Simulation summary

Calculations on gaseous InMe(OH)2⁺ (doublet, cation of: dihydroxo(methyl)indium) with ωB97X-D3(BJ) yield a ZPVE of 1.681 eV.
With r2SCAN ΔSCF on r2SCAN+rVV10 geometries, we obtain for a surface W atom (bonded to H and 10 W, and to 2 C of the adsorbate; 0.1 Å above the adsorbate-free surface's top heavy atom) beside reacted ZnEt2 (split into C2H5Zn (on W) and C2H5 (on W)) on bare W(110) (coverage 0.88 per nm²) (remark: its lab check passed, but had no case like this; other products may be lower) a binding energy of the W 4f7/2 photoemission line (zero at the Fermi level, calibrated using one measured line) of 31.35 eV, a W 4f7/2 core-level shift with respect to the substrate line of -0.04 eV, a W 4f7/2 XPS shift due to initial-state effects, measured from the substrate's own peak of 0.00 eV and a W 4f7/2 XPS shift due to final-state effects, measured from the substrate's own peak of -0.04 eV.
With PBEsol, we obtain for the N interstitial in WAl$_5$ [P6$_3$22, No. 182] (remark: not checked against measurements) an E$_f$ − E$_f$,min for N sites, Al-rich limit bounded by zero native defect formation energy of 0.00 eV, an E$_f$ − E$_f$,min for N sites, W-rich limit bounded by zero native defect formation energy of 0.00 eV and a relative formation energy of N (most stable site = 0) at chemical potentials midway between the two limits of 0.00 eV.
With RPBE//r2SCAN+rVV10, we obtain for the reaction AsH3(g) → AsH2* + H* (dissociative adsorption; AsH2 goes to the Si atom and H to the Ge atom) at the two atoms of one dimer (bare Si and bare Ge) on otherwise hydrogen-terminated Si(001) 2x1 surface (periodic surface cell, 2.36 nm²) (remark: not checked against measurements) an adsorption energy before reaction (negative if bound) of -0.35 eV and a ΔE$_{rxn}$ from the separated reactants to the product of -1.56 eV.
Calculations on an O atom (bonded to 2 In and 1 Ga; 3.18 Å from the defect) at interstitial H (charge -1; as H on metal; nearest metals In at 1.7 Å, Ga at 2.3 Å, In at 3.0 Å, Ga at 3.2 Å and Ga at 3.2 Å) in amorphous In-Ga mixed oxide with a molar In-to-Ga ratio of 3:1 with HSE06 on r2SCAN geometries (remark: such values missed their lab check; a learned potential made the glass; the structure isn't a minimum in HSE06; usually not the lowest form at this charge; includes a lasting rearrangement of the glass) yield a ¹⁷O quadrupolar coupling constant C_Q of 3.12 MHz.
With r2SCAN+rVV10, we obtain for the reaction O-H* + RuCpEt(CO)2 → O-Ru(C5H5)(CO)2* + C2H6 (RuCpEt(CO)2 = dicarbonyl(cyclopentadienyl)(ethyl)ruthenium) at a full inhibitor layer of (dimethylamino)trimethylsilane (bound by SiMe3(NMe2) + H* → SiC3H9* + C2H7N; 0.7 per nm²) on methylated amorphous SiO$_2$ with 2.8 × 10¹⁴ Si-CH$_3$/cm² and 1.4 × 10¹⁴ OH/cm² (SiOCH model) (simulation cell cross-section 1.45 nm²) (remark: not checked against measurements; a higher saddle may lie on the way; an unconfirmed saddle; one patch of a glass that a learned potential made; the slab may have a lower form) a transition-state energy referenced to the reactants at infinite separation of 2.20 eV, a barrier height measured from the adsorbed state of 2.82 eV and a change in transition-state energy on inhibition, inhibited minus uninhibited, most favourable site on each surface of 1.36 eV.
Calculations on one Ne atom in amorphous Nb$_2$O$_5$ network (solute at rest in its lowest-energy site in one amorphous cell, centred 2.61 Å from the nearest atom of the solute-free host, minimum solute–host separation r(Ne–O) = 2.67 Å) with r2SCAN+rVV10 (remark: a learned potential made the glass) yield a harmonic vibrational frequency of the guest's highest mode with the glass atoms frozen of 150 cm⁻¹, a harmonic vibrational frequency of the guest's 2nd highest mode with the glass atoms frozen of 100 cm⁻¹ and a 3rd largest harmonic wavenumber of the guest species with the host immobilized of 80 cm⁻¹.
With HSE06 on r2SCAN+rVV10 geometries, we obtain for hexagonal wurtzite AlN containing indium on 8.33% of cation sites, arranged as whole columns along [0001] (mechanically free, Al$_{44}$In$_4$N$_{48}$ cell, homogeneous polarity inversion along the layered hexagonal pathway) (remark: not checked against measurements) an energy barrier for polarization reversal of 288.1 meV per formula unit.
Calculations on the reaction Zr(NMe2)* + F* + Ga(NMe2)3(g) → Zr(NMe2)2* + GaF(NMe2)2(g) at the added Zr atom (originally bonded to 6 F) on β-ZrF$_4$(100) with one additional formula unit of ZrF$_4$ (1.54 nm^2 surface supercell) with r2SCAN+rVV10 (remark: not checked against measurements; a state may be metastable) yield a reaction energy ΔE for taking up the ligand of 0.28 eV.
With HSE06 on r2SCAN+rVV10 geometries, we obtain for wurtzite-structure AlN with 25% of its cation sites occupied by B (0 GPa, one Al$_{36}$B$_{12}$N$_{48}$ quasirandom supercell, lowest of the unconstrained ferroelectric switching paths found, 48 formula units) a theoretical bandgap energy (at the transition state) of 5.05 eV.
Calculations on e + InCl$_2$(NiPr$_2$) → Cl + InCl(NiPr$_2$)+ + 2e (dissociative ionization, gas phase) with ωB97M-V//ωB97X-D3(BJ) (remark: not checked against measurements) yield a thermochemical onset at 0 K of 10.49 eV.
With CCSD(T)//PBE0-D3(BJ), we obtain for the gas-phase reaction SiCl3N(C(CH3)(NCH3))(CH3) → SiCl3NHCH3 + CH3NCCH2 (remark: not checked against measurements) a Δ$_r$H(298 K) of 154.3 kJ mol⁻¹.